{"compound": "RhF₂* + H* -> RhF* + HF* on Rh (111)", "method": "optB88-vdW//rev-vdW-DF2", "remark": "this method puts whole depositions too far uphill", "reaction energy E_rxn, non-interacting separate adsorbates [eV]": 0.48}
{"compound": "Ta", "space_group": "Im3̄m, No. 229", "system": "jump of one solute Rh atom into a neighboring Ta vacancy, hop length 2.86 Å, hop vector (0.5, 0.5, 0.5) in units of the lattice vectors a, b, c", "method": "PBEsol + a wind-force scattering model", "remark": "the same calculation in r2SCAN missed its lab check; its sign is often wrong in transition metals", "K (= Z*_w·ρ, j ∥ jump direction, negative along the electron flow) [micro-ohm cm]": 67}